Computed values

| Formula | Space group | Functional | Bulk modulus B [GPa] |
|---|---|---|---|
| TlSrVO5 | C2/c | r2SCAN meta-GGA | 83 |